{"compound": "trigonal Pt₄HfS₂Se₈", "space_group": "P3̄m1", "system": "neutral S vacancy defect, supercell of 45 atoms", "method": "HSE06+D3(BJ)", "computed gap between filled and empty levels [eV]": 0.196, "computed widest gap near the Fermi level [eV]": 0.202}
{"compound": "ε-indium sulphide", "system": "Cu-on-In substitution, 1/12 substitution", "method": "hybrid DFT (HSE06)", "computed gap between filled and empty levels [eV]": 0.873, "net spin moment of the cell [μB]": 2, "largest spin moment on one atom [μB]": 0.580}
{"compound": "Mn2CoAl", "space_group": "F-43m", "system": "Au substituting for Co, 12.5% Au", "method": "r2SCAN+rVV10", "computed gap between filled and empty levels [eV]": 0.000}
{"compound": "Cu2HgSnS4", "space_group": "I-42m", "system": "Ag substituting for Sn, 1 in 5", "method": "DFT-LDA", "computed gap between filled and empty levels [eV]": 0.000}
{"compound": "monoclinic GaIn₂NaI₄", "space_group": "P2/m", "system": "neutral Na vacancy defect, supercell of 32 atoms", "method": "hybrid DFT (HSE06)", "computed gap between filled and empty levels [eV]": 0.000}
{"compound": "SnSi7C2Ge6", "space_group": "Cm", "system": "N substituting for C (4-fold site), 1 in 6", "method": "DFT-LDA", "computed gap between filled and empty levels [eV]": 0.000}
{"compound": "orthorhombic Ca₃SiO", "space_group": "Imma", "system": "Ti-on-Ca substitution (11-fold site), 8.33% Ti doping", "method": "PBE0-1/3", "remark": "doubtful: the moment doesn't fit the electron count, so bands are partly filled on this k-mesh", "computed gap between filled and empty levels [eV]": 0.000, "net spin moment of the cell [μB]": 1, "largest spin moment on one atom [μB]": 0.950}
{"compound": "In2PAs", "space_group": "I212121", "system": "Hg substituting for In (site 2 of 3), 1 in 16", "method": "DFT (PBEsol)", "computed gap between filled and empty levels [eV]": 0.000}
{"compound": "SnSi13", "space_group": "I-4m2", "system": "neutral Si interstitial, 28-atom cell", "method": "DFT (r2SCAN)", "computed gap between filled and empty levels [eV]": 0.000}
{"compound": "trigonal AlGaInSb₃", "space_group": "P3m1", "method": "SG4", "computed gap between filled and empty levels [eV]": 0.000}
{"compound": "rhombohedral ZrV₂MnO₆", "space_group": "R3", "system": "Cd-on-vanadium substitution (site 1 of 2), 1/8 substitution", "method": "MS1", "computed gap between filled and empty levels [eV]": 0.000}
{"compound": "Sc2Te3", "space_group": "P-1", "system": "Bi substituting for Te (4-fold site), 1 in 18", "method": "DFT-LDA", "computed gap between filled and empty levels [eV]": 0.000}
{"compound": "orthorhombic Tl₂O₂ClBr", "space_group": "Pmm2", "system": "Se-on-Br substitution, 1/4 substitution", "method": "rVV10", "computed gap between filled and empty levels [eV]": 0.179}
{"compound": "trigonal BiHgNaF₆", "space_group": "P3", "system": "neutral H interstitial, supercell of 27 atoms", "method": "LC-ωPBE", "computed gap between filled and empty levels [eV]": 6.542, "net spin moment of the cell [μB]": 1, "largest spin moment on one atom [μB]": 0.363}
{"compound": "hexagonal elemental bismuth", "space_group": "P6₃/mmc", "method": "hybrid DFT (HSE06)", "computed gap between filled and empty levels [eV]": 0.000}
{"compound": "rhombohedral AgKF₆", "space_group": "R3̄m", "system": "Hg-on-Ag substitution, 1/4 substitution", "method": "DSH", "computed gap between filled and empty levels [eV]": 0.000, "net spin moment of the cell [μB]": 1, "largest spin moment on one atom [μB]": 0.198}
{"compound": "orthorhombic BiSbOS₂", "space_group": "Cmme", "method": "DFT-LDA", "computed gap between filled and empty levels [eV]": 0.179}
{"compound": "PtSe₄", "system": "Ir-on-Pt substitution in a sheet, 1/4 substitution", "method": "r2SCAN+rVV10", "computed gap between filled and empty levels [eV]": 0.000}
{"compound": "orthorhombic H₂NiC₂N₄", "space_group": "Pnnm", "system": "Sb-on-Ni substitution, 1/4 substitution", "method": "DFT (r2SCAN)", "computed gap between filled and empty levels [eV]": 0.000}
{"compound": "trigonal dimagnesium silicate", "space_group": "P3̄m1", "system": "Mo-on-Si substitution, 1/6 substitution", "method": "M08-SO", "computed gap between filled and empty levels [eV]": 6.210, "net spin moment of the cell [μB]": 2, "largest spin moment on one atom [μB]": 1.700}
{"compound": "trigonal Ti₂ZrHf₂S₁₀", "space_group": "P3̄m1", "system": "neutral S vacancy defect (site 3 of 5), supercell of 45 atoms", "method": "r2SCAN+D3(BJ)", "computed gap between filled and empty levels [eV]": 0.000}
{"compound": "monoclinic Ga₂In₂S₃Se₃", "space_group": "Cm", "system": "neutral interstitial Ga, supercell of 30 atoms", "method": "r2SCAN+rVV10", "computed gap between filled and empty levels [eV]": 0.000}
{"compound": "pyrite-type palladium dinitride", "system": "H-on-N substitution, 1/32 substitution", "method": "DFT (r2SCAN)", "computed gap between filled and empty levels [eV]": 0.000}
{"compound": "trigonal Ge₃Si", "space_group": "P3m1", "system": "As-on-Si substitution (site 1 of 4), 1/12 substitution", "method": "r2SCAN+rVV10", "computed gap between filled and empty levels [eV]": 0.000}